Simulation summary

Within ωB97M-V/SMD//B3LYP-D4, the aqueous oxidation of the Si-Si bond of Si(OH)2-Si on an edge of a ten-atom cage cut from silicon and capped with H, as on a (100) face (a cluster model of silicon) by H2O2 with F⁻ (3 further explicit waters, etchant at 1 mol/L, its parts already together, multistep oxidation) (remark: this method missed its lab check; the change with temperature is unreliable) is found to have a Gibbs free energy of activation ΔG‡ at 80 °C for the greatest climb from the reactants or any previously reached minimum of 69.1 kJ/mol and a log10 of the reaction rate per bond in 1/s from the Eyring equation at 80 °C with the preassociated etchant complex at 1 M of 2.6.

Within ωB97M-V/SMD//B3LYP-D4, hydrolytic Si–O cleavage facilitated by aqueous H<sub>2</sub>PO<sub>4</sub>⁻ in a Si(OSiH<sub>3</sub>)<sub>3</sub>-OH cluster representing SiO<sub>2</sub> (3 added explicit waters, c(etchant) = 1 mol/L, along the associative path) (remark: this method missed its lab check; the change with temperature is unreliable) is found to have a Gibbs free energy of activation ΔG‡ at 80 °C for the greatest climb from the reactants or any previously reached minimum of 68.6 kJ/mol, a log10 of the Eyring rate constant per bond (s⁻¹) at 80 °C and 1 M etchant of 2.7, a Gibbs free energy of activation ΔG‡ at 160 °C for the greatest climb from the reactants or any previously reached minimum of 86.7 kJ/mol and a log10 of the Eyring rate constant per bond (s⁻¹) at 160 °C and 1 M etchant of 2.5.

Within ωB97M-V/SMD//B3LYP-D4, the aqueous Ge(OH)<sub>3</sub>-OSiH<sub>3</sub> + HF reaction (Ge–O cleavage, SiGe oxide cluster model) (4 added explicit waters, c(etchant) = 1 mol/L, along the associative path) (remark: this method missed its lab check; the change with temperature is unreliable) is found to have a Gibbs free energy of activation ΔG‡ at 80 °C for the greatest climb from the reactants or any previously reached minimum of 50.9 kJ/mol and a log10 of the Eyring rate constant per bond (s⁻¹) at 80 °C and 1 M etchant of 5.3.

Within ωB97M-V/SMD//B3LYP-D4, the wet-etch step in which HF and H<sub>3</sub>O⁺ in water jointly break the Ge-Si bond of the SiGe cluster model GeH(OH)<sub>2</sub>-SiH<sub>3</sub> (associative mechanism, 3 additional explicit waters, preformed etchant complex at 1 mol/L) (remark: this method missed its lab check; the change with temperature is unreliable; ωB97M-V's barriers for Ge and SiGe are far above those from measured etch rates) is found to have a Gibbs energy of activation at 80 °C taken as the largest increase from the reactants or any preceding minimum on or off the reaction path of 185.9 kJ/mol and a log10 of the reaction rate per bond in 1/s from the Eyring equation at 80 °C with the preassociated etchant complex at 1 M of -14.6.

the silicon nitride wet-etch step in which water, aided by NH<sub>3</sub>, cleaves the Si-N bond of the model cluster SiH(OH)<sub>2</sub>-NHSiH<sub>3</sub> in aqueous solution (3 added explicit waters, c(etchant) = 1 mol/L, along the associative path) was studied in ωB97M-V/SMD//B3LYP-D4 (remark: this method missed its lab check; the change with temperature is unreliable; ωB97M-V's Si-N barriers are far below those from measured etch rates), where its Gibbs free energy of activation ΔG‡ at 80 °C for the greatest climb from the reactants or any previously reached minimum equals 69.8 kJ/mol and its log10 of the Eyring rate constant per bond (s⁻¹) at 80 °C and 1 M etchant equals 2.5.

aqueous Si-Ge scission with OH⁻ as the etching species (Si(SiH<sub>3</sub>)<sub>2</sub>(OH)-GeH<sub>3</sub> cluster for SiGe) (3 added explicit waters, c(etchant) = 1 mol/L, along the associative path) was studied in ωB97M-V/SMD//B3LYP-D4 (remark: this method missed its lab check; the change with temperature is unreliable; ωB97M-V's barriers for Ge and SiGe are far above those from measured etch rates), where its Gibbs free energy of activation ΔG‡ at 80 °C for the greatest climb from the reactants or any previously reached minimum equals 50.0 kJ/mol and its log10 of the Eyring rate constant per bond (s⁻¹) at 80 °C and 1 M etchant equals 5.5.

Within ωB97M-V/SMD//B3LYP-D4, H<sub>3</sub>PO<sub>4</sub>-assisted hydrolysis of the Si–O bond in Si(CH<sub>3</sub>)(OH)<sub>2</sub>-OH (a low-k organosilicate cluster model) in aqueous solution (3 added explicit waters, c(etchant) = 1 mol/L, along the associative path) (remark: this method missed its lab check; the change with temperature is unreliable) is found to have a Gibbs free energy of activation ΔG‡ at 80 °C for the greatest climb from the reactants or any previously reached minimum of 95.1 kJ/mol, a log10 of the Eyring rate constant per bond (s⁻¹) at 80 °C and 1 M etchant of -1.2, a Gibbs free energy of activation ΔG‡ at 160 °C for the greatest climb from the reactants or any previously reached minimum of 112.7 kJ/mol and a log10 of the Eyring rate constant per bond (s⁻¹) at 160 °C and 1 M etchant of -0.6.

Within ωB97M-V/SMD//B3LYP-D4, the bond-cleaving attack of F⁻ in water on the Ge–N bond of GeF<sub>3</sub>-NH<sub>2</sub> (a model cluster for an oxidized Ge nitride surface) (3 added explicit waters, c(etchant) = 1 mol/L, along the associative path) (remark: this method missed its lab check; the change with temperature is unreliable) is found to have a Gibbs free energy of activation ΔG‡ at 80 °C for the greatest climb from the reactants or any previously reached minimum of 71.9 kJ/mol and a log10 of the Eyring rate constant per bond (s⁻¹) at 80 °C and 1 M etchant of 2.2.

Within ωB97M-V/SMD//B3LYP-D4, the aqueous cleavage of the Si-O bond of Si(NH2)3-OSiH3 (a cluster model of silicon oxynitride) by HO2⁻ (keeping its O-O bond) (3 further explicit waters, etchant at 1 mol/L, associative path) (remark: this method missed its lab check; the change with temperature is unreliable; probably overstates the barrier, as another protonated group would leave first) is found to have a Gibbs free energy of activation ΔG‡ at 80 °C for the greatest climb from the reactants or any previously reached minimum of 68.7 kJ/mol and a log10 of the Eyring rate constant per bond (s⁻¹) at 80 °C and 1 M etchant of 2.7.

Within ωB97M-V/SMD//B3LYP-D4, the aqueous cleavage of the Ge-O bond of GeH2(SiH3)-OH (a cluster model of SiGe) by water (3 further explicit waters, in pure water, associative path) (remark: this method missed its lab check; the change with temperature is unreliable) is found to have a Gibbs free energy of activation ΔG‡ at 80 °C for the greatest climb from the reactants or any previously reached minimum of 112.8 kJ/mol, a per-bond log10 TST rate (rate in s⁻¹) in water alone at T = 80 °C of -3.8, a Gibbs free energy of activation ΔG‡ at 160 °C for the greatest climb from the reactants or any previously reached minimum of 125.3 kJ/mol and a per-bond log10 TST rate (rate in s⁻¹) in water alone at T = 160 °C of -2.1.

the aqueous cleavage of the In-As bond of In(OH)2(H2O)-AsH2 (a cluster model of InAs) by OH⁻ (4 further explicit waters, etchant at 1 mol/L, hydrolysis) was studied in ωB97M-V/SMD//B3LYP-D4 (remark: this method missed its lab check; the change with temperature is unreliable; the metal has fewer neighbors than in many solids, so may react far more easily than its film; the metal may hold too few waters; ωB97M-V's barriers on metals are below measured ones), where its Gibbs free energy of activation ΔG‡ at 80 °C for the greatest climb from the reactants or any previously reached minimum equals 109.8 kJ/mol and its log10 of the Eyring rate constant per bond (s⁻¹) at 80 °C and 1 M etchant equals -3.4.

the solution-phase oxidation by ClO⁻ of the Si–Si linkage in SiF<sub>3</sub>–SiH<sub>3</sub> (a cluster mimicking silicon, with water as solvent) (3 additional explicit water molecules, 1 M etchant, stepwise oxidation) was studied in ωB97M-V/SMD//B3LYP-D4 (remark: this method missed its lab check; the change with temperature is unreliable; only the oxidant's O transfer was searched, and its Cl transfer may be much faster), where its Gibbs free energy of activation ΔG‡ at 80 °C for the greatest climb from the reactants or any previously reached minimum equals 61.5 kJ/mol and its log10 of the Eyring rate constant per bond (s⁻¹) at 80 °C and 1 M etchant equals 3.8.